{"compound": "Cs₆AuCuO₂", "space_group": "#187", "system": "(0001)-plane biaxial strain: -0.5%", "method": "MACE-MPA-0 (machine-learned potential)", "strain energy E_s [meV per atom]": 0.159, "average of the two in-plane principal stresses (tension taken as positive) [GPa]": -0.139}
{"compound": "TiNbCo₄", "space_group": "#216", "system": "(001)-plane biaxial strain: +1.5%", "method": "SevenNet-l3i5 (machine-learned potential)", "strain energy E_s [meV per atom]": 3.868, "average of the two in-plane principal stresses (tension taken as positive) [GPa]": 3.288}
{"compound": "Sb₂S₃", "space_group": "#12", "system": "(001)-plane biaxial strain: +3%", "method": "r2SCAN+D3(BJ)", "strain energy E_s [meV per atom]": 9.006, "average of the two in-plane principal stresses (tension taken as positive) [GPa]": 1.800}
{"compound": "B₂NP", "space_group": "#160", "system": "(0001)-plane biaxial strain: +1%", "method": "GGA-PBE", "strain energy E_s [meV per atom]": 2.636, "average of the two in-plane principal stresses (tension taken as positive) [GPa]": 4.867}
{"compound": "PtCu₃As₂", "space_group": "#115", "system": "[001], [110] shear strain component = +4.5%", "method": "MACE-MPA-0 (machine-learned potential)", "strain energy E_s [meV per atom]": -0.265, "shear stress component [GPa]": -0.259}
{"compound": "tetragonal GeO₂", "system": "(001)-plane biaxial strain: +0.5%", "method": "AM05", "strain energy E_s [meV per atom]": 0.510, "average of the two in-plane principal stresses (tension taken as positive) [GPa]": 1.675}
{"compound": "MnOTe", "space_group": "Imm2", "system": "+2% biaxial strain in the (001) plane", "method": "MACE-MPA-0 (machine-learned potential)", "remark": "doubtful", "strain energy E_s [meV per atom]": 0.431, "average of the two in-plane principal stresses (tension taken as positive) [GPa]": 0.290}
{"compound": "ordered In₀.₅Ga₀.₅Sb", "space_group": "#156", "system": "+2% [11-20] uniaxial strain, lateral dimensions fixed", "method": "PBE+D3", "strain energy E_s [meV per atom]": 3.083, "uniaxial tensile stress (negative in compression) [GPa]": 1.458}